crystal & space group & method & remark & E$_{form}$ [eV per atom] & experiment \\
\hline
HfZr3Si2Ge2 & Pm & PBEsol & - & -0.90 & - \\
PtNi3Pb2Si2 & Pm & PBEsol & doubtful: it includes the strain energy of another functional's geometry & -0.26 & - \\
HfSnGe$_2$O$_8$ & I-4 & PW91 & doubtful: it includes the strain energy of another functional's geometry & -2.05 & - \\
Ga$_2$Al$_2$PSb$_3$ & Pm & PBE+D3 & doubtful: it includes the strain energy of another functional's geometry & -0.19 & - \\
In$_4$GaPSb$_4$ & Cm & LDA & doubtful: it includes the strain energy of another functional's geometry & -0.10 & - \\
GeTe & F-43m & rVV10 & - & 0.15 & GeTe (R3m): formation enthalpy = -7.8 kcal/mol, or -0.169 eV/atom (298 K) \\
PbAl$_2$ & Immm & PBE & - & 0.23 & - \\
Mo$_2$S$_3$Se & Imm2 & rev-vdW-DF2 & - & -0.95 & - \\